{"formula": "FeIr4Zn2Ge", "sg": "P4/mmm", "xc": "r2SCAN", "remark": "metallic, and in good metals electrons carry most of the heat", "Pugh ratio (K/G)": 2.41, "longitudinal acoustic velocity [km/s]": 4.96, "transverse sound velocity [km/s]": 2.56, "Debye-averaged speed of sound [km/s]": 2.87, "Debye temp. [K]": 358, "minimum lattice thermal conductivity [W m-1 K-1]": 0.99}
{"formula": "MnNb6Rh", "sg": "No. 200", "xc": "r2SCAN", "ħω_p [eV]": 2.34, "square root of the mean-square Fermi velocity [×10⁵ m/s]": 2.07, "product of electrical resistivity ρ and carrier mean free path λ [×10⁻¹⁶ Ω m²]": 21.9}
{"formula": "Ge3MgNi4Sr2", "sg": "No. 115", "xc": "r2SCAN", "ρ × λ (worst axis) [×10⁻¹⁶ Ω m²]": 22.6}
{"formula": "ScHf5N6", "sg": "C2/m", "xc": "r2SCAN", "3d-projected electron count per Sc site in the occupied bands": 1.6, "normalized first moment of the occupied Sc 3d projected density of states about EF [eV]": -4.36, "5d-projected electron count per Hf site in the occupied bands": 2.4, "normalized first moment of the occupied Hf 5d projected density of states about EF [eV]": -4.77, "2p-projected electron count per N site in the occupied bands": 4.2, "normalized first moment of the occupied N 2p projected density of states about EF [eV]": -5.71}
{"formula": "B6Ir8Sr3", "sg": "No. 69", "xc": "r2SCAN", "5d-projected electron count per Ir site in the occupied bands": 8.0, "normalized first moment of the occupied Ir 5d projected density of states about EF [eV]": -3.37, "2p-projected electron count per B site in the occupied bands": 2.6, "normalized first moment of the occupied B 2p projected density of states about EF [eV]": -4.50}
{"formula": "AsPd8Sn2", "sg": "No. 123", "xc": "r2SCAN", "average volume per atom [Å³/atom]": 16.1}
{"formula": "Ga3Ni4Ta", "sg": "No. 166", "xc": "r2SCAN", "principal component of the electric field gradient at the tantalum site [×10²¹ V/m²]": -10.3, "asymmetry parameter η of the Ta EFG tensor": 0.00, "unsigned quadrupole coupling constant (QCC) of Ta [MHz]": 787, "max. NQR freq. (Ta) [MHz]": 169}
{"formula": "NbS4Te", "sg": "No. 2", "xc": "r²SCAN+rVV10", "calculated smallest direct band-gap energy Eg,dir [eV]": 0.63, "calculated SOC-corrected band gap [eV]": 0.50}
{"formula": "C16H14O4", "sg": "P-1", "xc": "r²SCAN+rVV10", "avg. Bader vol. (C) [Å3]": 8.7, "avg. Bader vol. (H) [Å3]": 5.8, "avg. Bader vol. (O) [Å3]": 16.4}
{"formula": "RhSn8Y4", "sg": "No. 25", "xc": "r2SCAN", "5p-projected electron count per Sn site in the occupied bands": 2.7, "normalized first moment of the occupied Sn 5p projected density of states about EF [eV]": -2.71}
{"formula": "Cs2I6NaRh", "sg": "No. 225", "xc": "r²SCAN+rVV10 shifted to the HSE06 gap", "static index of refraction (electronic only)": 2.24, "optical permittivity ε_opt": 5.02, "n at 589 nm": 2.94, "photon energy at which the direct absorption coefficient reaches 1 μm⁻¹ [eV]": 2.06, "calculated E_onset − Eg [eV]": 0.64, "photon energy at which the direct absorption coefficient reaches 10 μm⁻¹ [eV]": 2.24}
{"formula": "Y2Pt3GaGe4", "sg": "P-4m2", "xc": "r2SCAN", "imaginary part of the interband dielectric function at 3 eV": 15, "imaginary part of the interband dielectric function at 5 eV": 7.9}
{"formula": "Au5PdSr6", "sg": "No. 65", "xc": "r2SCAN", "ρ × λ (worst axis) [×10⁻¹⁶ Ω m²]": 13.1}
{"formula": "Bi2Fe", "sg": "No. 140", "xc": "r2SCAN", "total DOS at the Fermi energy calculated with SOC [per eV per atom]": 0.56}
{"formula": "CeF6Ni", "sg": "No. 225", "xc": "r²SCAN+U", "average spin moment ms per Ni site including the moments it induces [Bohr magnetons]": 2}
{"formula": "Sc2MgB6", "sg": "P6/mmm", "xc": "r2SCAN", "average volume per atom [Å³/atom]": 9.9}
{"formula": "LiSb2Se6Tl3", "sg": "No. 12", "xc": "r²SCAN+rVV10", "imaginary part of the interband dielectric function at 0.5 eV": 36, "imaginary part of the interband dielectric function at 0.75 eV": 13, "imaginary part of the interband dielectric function at 1 eV": 5.3, "imaginary part of the interband dielectric function at 1.25 eV": 4.9, "imaginary part of the interband dielectric function at 1.5 eV": 8.9, "imaginary part of the interband dielectric function at 2 eV": 15}
{"formula": "Sr2Mg2Zn", "sg": "C2/c", "xc": "r2SCAN", "volume-normalised absorption cross-section of a small spherical particle in water over 400–700 nm [μm²/μm³]": 32, "volume-normalised absorption cross-section of a small spherical particle in water over 700–1350 nm [μm²/μm³]": 4.9}
{"formula": "Rb3PdH5", "sg": "P4/mbm", "xc": "r2SCAN", "electron mass m* in the basal (ab) plane [mₑ]": 1.3, "me*[001] [mₑ]": 1.3}
{"formula": "B2C2La", "sg": "No. 140", "xc": "r2SCAN", "unsigned quadrupole coupling constant (QCC) of B [MHz]": 1.48, "max. NQR freq. (B) [MHz]": 0.745, "principal component of the electric field gradient at the carbon site [×10²¹ V/m²]": 2.12, "asymmetry parameter η of the C EFG tensor": 0.06}
{"formula": "Cl6Li2NaU", "sg": "No. 146", "xc": "r²SCAN+U", "calculated energy band gap [eV]": 2.62}
{"formula": "Cr5PbS8", "sg": "No. 12", "xc": "r2SCAN", "avg. Bader vol. (Pb) [Å3]": 30.9, "avg. Bader vol. (Cr) [Å3]": 9.5, "avg. Bader vol. (S) [Å3]": 23.1}
{"formula": "C18H10F6", "sg": "P-1", "xc": "HSE06", "calculated smallest direct band-gap energy Eg,dir [eV]": 1.96, "calculated SOC-corrected band gap [eV]": 1.96}
{"formula": "NaTl2PS4", "sg": "I-42m", "xc": "r²SCAN+rVV10", "valence-band separation Ev1 − Ev2 [eV]": 0.30}